Simulation summary

We ran DFT-r2SCAN on Pt₅Bi₈I₃ (C2/m) (r2SCAN-optimized geometry with lattice parameters b < c < a) (remark: without dispersion, so weakly bound layers or chains may lie too far apart) and found that its resistivity scaling figure of merit ρλ (constant-λ approximation, from orientation-averaged σ) is 50.9 ×10⁻¹⁶ Ω m².
When the reaction GaCH3(g) + H* → GaH(CH3)* (insertion in a surface bond) at a surface P atom on In₀.₅Ga₀.₅P(001)-(2×2), H-covered (one H atom per surface dimer, 1.28 nm² supercell) is calculated with ωB97M-V//r²SCAN+rVV10 (remark: not checked against measurements; one random arrangement of the alloy), the energy of adsorption before reaction, with negative values for bound states is -0.54 eV and the overall reaction energy, from the separated reactants to the product is -1.35 eV.